revM06 run on GaAl3N2P2 (Pm), +4.5% uniaxial strain along [001], other dimensions held finished: calculated electronic band gap = 2.75 eV
vdW-DF3-opt2 run on Ge4RuP4 (#1), biaxially strained by +3% in the (001) plane, cell otherwise fixed finished: calculated electronic band gap = 0.67 eV
r2SCAN run on Nb5Cr (Cmmm) finished: a = 4.707 Å, b = 13.35 Å, c = 3.240 Å, volumetric mass density = 8.428 g cm⁻³, ⟨d_NN⟩ = 2.687 Å, shortest Cr nearest-neighbour distance = 2.636 Å
SG4 run on Al4NP3 (#115) (remark: doubtful) finished: direction-averaged optical dielectric constant = 8.898, polarization-averaged long-wavelength refractive index = 2.983
HISS run on HfZr2Au (#123) finished: calculated electronic band gap = 0.00 eV
HSE06 run on Li2Na2ZrS3Se (#1) finished: calculated E_g^dir = 3.383 eV
HSE06 run on In2B3N5 (#119), at 2 GPa finished: lowest optical phonon frequency at Γ (imaginary shown as negative) = 43.54 cm^-1
rVV10 run on In2TeS4 (#12) finished: bulk modulus = 21 GPa
HISS run on CdRh2Zn (#225) (remark: doubtful) finished: avg. Fermi velocity v_F = 8.672 10⁵ m/s
PBEsol run on NiLi3 (#123) (remark: without LO-TO splitting) finished: maximum zone-center phonon frequency (no LO-TO splitting) = 379 cm^-1
PBEsol run on Nb2TaVC4 (#166) finished: lowest optical phonon frequency at Γ (imaginary shown as negative) = 102.0 cm^-1
r2SCAN run on GaAl2BAs4 (#156) finished: CBM effective mass = 0.11 m_e